Computed values

With r2SCAN+rVV10, we obtain for SrInSnBi (#47) a shear modulus of elasticity of 19.6 GPa, a Young's modulus of 51.0 GPa, a Poisson coefficient of 0.30, a density of 7.51 g/cc, a modulus of hydrostatic compression of 42.8 GPa and an A^U of 0.41.
With DFT-r2SCAN, we obtain for Sr2RhPdN (P4/mmm) an optical dielectric constant (real part, 633 nm) of 0.80 and an Im(ε) at 633 nm of 12.